formula; space group; system; functional; remark; result
orthorhombic Li1 N1 O1 Si1; Pmmn; -; MACE-MPA-0+D3(BJ) (machine-learned potential); without LO-TO splitting; highest zone-center phonon frequency 864 cm-1
Mg5ZnS2Se2Te2; P1; -; LDA; -; calculated band gap 1.51 eV
PtCu3Al4; P4/mmm; -; r2SCAN+rVV10; -; formation energy -0.39 eV/atom
rhombohedral Br6 Li2 Na1 Sb1; R-3; in the unit cell of NaLi2AsBr6; r²SCAN; -; static dielectric constant 10.7
RuSn2; I4/mcm; -1.6% biaxial strain in the (100) plane; r²SCAN; without LO-TO splitting; highest zone-center phonon frequency 243 cm-1
monoclinic Mo3 O12 W1; Cm; +2.4% biaxial strain in (001), no Poisson relaxation; PBEsol; -; "energy relative to the unstrained cell 13.18 meV/atom; mean in-plane stress, positive in tension 5.664 GPa"
tetragonal Br1 Cs4 I1 O1; I4mm; -; SevenNet-0 (machine-learned potential); -; "elastic constant C11 19.26 GPa; elastic constant C12 4.32 GPa; elastic constant C13 6.23 GPa; elastic constant C33 18.08 GPa; elastic constant C44 -0.07 GPa"
monoclinic Ag1 As3 O6; P2/m; -; HSE06; -; lowest optical phonon at the zone centre (negative if imaginary) -214.9 cm⁻¹